{"compound": "lead metaantimonate", "space_group": "P3̄1m", "system": "Pbᵢ⁰ defect, 27-atom simulation cell", "method": "DFT (r2SCAN)", "largest displacement magnitude among host-lattice atoms [Å]": 1.780}
{"compound": "AlB2-type titanium diboride", "system": "Nᵢ⁰ defect, 24-atom simulation cell", "method": "DFT (r2SCAN)", "largest displacement magnitude among host-lattice atoms [Å]": 0.139}
{"compound": "ordered Sn₀.₁₂₅Si₀.₈₇₅C", "space_group": "Pm", "system": "Liᵢ⁰ defect, 32-atom simulation cell", "method": "DFT (PBEsol)", "largest displacement magnitude among host-lattice atoms [Å]": 0.082}
{"compound": "GeSb₂Se₄", "space_group": "R3̄m", "system": "Sbᵢ⁰ defect, 28-atom simulation cell", "method": "DFT (PBEsol)", "largest displacement magnitude among host-lattice atoms [Å]": 0.985}
{"compound": "ordered Mg₀.₅Zn₀.₅O", "space_group": "Cm", "system": "Liᵢ⁰ defect, 36-atom simulation cell", "method": "DFT (PBE)", "largest displacement magnitude among host-lattice atoms [Å]": 0.166}
{"compound": "tetragonal FeTe", "space_group": "P4/nmm", "system": "neutral Fe interstitial, 32-atom cell", "method": "r²SCAN+rVV10", "largest displacement magnitude among host-lattice atoms [Å]": 0.161}
{"compound": "Tl₄GeSnF₁₂", "space_group": "P3̄m1", "system": "Cuᵢ⁰ defect, 36-atom simulation cell", "method": "DFT-LDA", "largest displacement magnitude among host-lattice atoms [Å]": 0.432}
{"compound": "ordered In₀.₅Ga₀.₅S", "space_group": "P6̄m2", "system": "Liᵢ⁰ defect, 32-atom simulation cell", "method": "r²SCAN+D3(BJ)", "largest displacement magnitude among host-lattice atoms [Å]": 0.087}
{"compound": "CrTaSe₄", "space_group": "P6̄m2", "system": "Fᵢ⁰ defect, 24-atom simulation cell", "method": "rev-vdW-DF2", "remark": "doubtful", "largest displacement magnitude among host-lattice atoms [Å]": 0.125}
{"compound": "Zn₃SSeTe", "space_group": "P3m1", "system": "Sᵢ⁰ defect, 36-atom simulation cell", "method": "DFT (r2SCAN)", "largest displacement magnitude among host-lattice atoms [Å]": 0.932}
{"compound": "La₂NiSi₃", "space_group": "P6̄m2", "system": "Hᵢ⁰ defect, 24-atom simulation cell", "method": "DFT-LDA", "largest displacement magnitude among host-lattice atoms [Å]": 0.090}
{"compound": "TaNbN", "space_group": "P3m1", "system": "Hᵢ⁰ defect, 27-atom simulation cell", "method": "DFT (PBEsol)", "largest displacement magnitude among host-lattice atoms [Å]": 0.038}
{"compound": "Cd₃HgZn₄Se₈", "space_group": "R3m", "system": "Cdᵢ⁰ defect, 32-atom simulation cell", "method": "DFT (PBE)", "largest displacement magnitude among host-lattice atoms [Å]": 2.551}
{"compound": "Ti3VO8", "space_group": "P1", "system": "neutral V interstitial, 36-atom cell", "method": "DFT (PBEsol)", "largest displacement magnitude among host-lattice atoms [Å]": 0.388}
{"compound": "Sr2Zr7O16", "space_group": "R-3", "system": "neutral H interstitial, 25-atom cell", "method": "DFT (PBEsol)", "largest displacement magnitude among host-lattice atoms [Å]": 0.231}
{"compound": "Sb₂SSeTe", "space_group": "R3m", "system": "Teᵢ⁰ defect, 35-atom simulation cell", "method": "PBE+D3(BJ)", "largest displacement magnitude among host-lattice atoms [Å]": 1.709}
{"compound": "Al6P5N", "space_group": "P31m", "system": "neutral N interstitial, 36-atom cell", "method": "DFT (r2SCAN)", "largest displacement magnitude among host-lattice atoms [Å]": 0.622}
{"compound": "Sn3PtSe8", "space_group": "P-3m1", "system": "neutral Sn interstitial, 36-atom cell", "method": "r²SCAN+rVV10", "largest displacement magnitude among host-lattice atoms [Å]": 0.374}
{"compound": "H₂CdO₂", "space_group": "P3̄m1", "system": "Oᵢ⁰ defect, -1.6% biaxial epitaxial strain on (0001) (ordered-phase indexing), 45-atom simulation cell", "method": "PBE+D3(BJ)", "largest displacement magnitude among host-lattice atoms [Å]": 1.093}
{"compound": "ScIrAs", "space_group": "P31m", "system": "Irᵢ⁰ defect, 27-atom simulation cell", "method": "DFT (PBEsol)", "largest displacement magnitude among host-lattice atoms [Å]": 0.787}
{"compound": "CoZnTe₂", "space_group": "P4̄m2", "system": "Coᵢ⁰ defect, (001)-oriented, in-plane biaxial strain of +3%, supercell size 32 atoms", "method": "DFT (PBEsol)", "largest displacement magnitude among host-lattice atoms [Å]": 0.085}
{"compound": "Zr3O", "space_group": "P6322", "system": "neutral O interstitial, 24-atom cell", "method": "DFT (PBEsol)", "largest displacement magnitude among host-lattice atoms [Å]": 0.028}
{"compound": "Pb₂TiSnO₆", "space_group": "I4mm", "system": "Snᵢ⁰ defect, 30-atom simulation cell", "method": "DFT (PBEsol)", "largest displacement magnitude among host-lattice atoms [Å]": 0.987}
{"compound": "ordered Ge₀.₅Si₀.₅O₂", "space_group": "P4̄2₁m", "system": "Oᵢ⁰ defect, 24-atom simulation cell", "method": "DFT (PBEsol)", "largest displacement magnitude among host-lattice atoms [Å]": 0.706}
{"compound": "MgMnS2", "space_group": "Pm", "system": "neutral Cu interstitial, 32-atom cell", "method": "DFT (PBE)", "largest displacement magnitude among host-lattice atoms [Å]": 1.139}
{"compound": "Ge₅Si", "space_group": "Imm2", "system": "Siᵢ⁰ defect, (001)-oriented, in-plane biaxial strain of -0.75%, supercell size 54 atoms", "method": "DFT (PBEsol)", "largest displacement magnitude among host-lattice atoms [Å]": 0.131}
{"compound": "antifluorite Li2Se", "space_group": "Fm-3m", "system": "neutral Se interstitial, 48-atom cell", "method": "DFT (PBE)", "largest displacement magnitude among host-lattice atoms [Å]": 1.148}
{"compound": "W₂SSeTe₂", "space_group": "P3m1", "system": "Hᵢ⁰ defect, 24-atom simulation cell", "method": "r²SCAN+rVV10", "largest displacement magnitude among host-lattice atoms [Å]": 0.075}
{"compound": "Li₈TiO₆", "space_group": "P6₃cm", "system": "Oᵢ⁰ defect, 30-atom simulation cell", "method": "DFT (PBEsol)", "largest displacement magnitude among host-lattice atoms [Å]": 0.942}
{"compound": "CsCl-type ruthenium monosilicide", "system": "Hᵢ⁰ defect, 32-atom simulation cell", "method": "DFT (PBE)", "largest displacement magnitude among host-lattice atoms [Å]": 0.162}
{"compound": "In3GaTeSe3", "space_group": "P3m1", "system": "neutral Ga interstitial, 32-atom cell", "method": "PBE+D3(BJ)", "largest displacement magnitude among host-lattice atoms [Å]": 0.191}
{"compound": "ordered Hf₀.₂₅Zr₀.₇₅O₂", "space_group": "Pmm2", "system": "Va_O⁰ defect (site 5 of 6), 24-atom simulation cell", "method": "DFT (PBEsol)", "largest displacement magnitude among host-lattice atoms [Å]": 0.100}